Calculated properties

According to HISS, K2Li2HfSe4 (C2/m) (remark: doubtful) has a CBM effective mass of 0.47 m₀.

According to r2SCAN, potassium ytterbium oxide (KYbO₂) (#166) has a CBM effective mass of 0.64 m₀.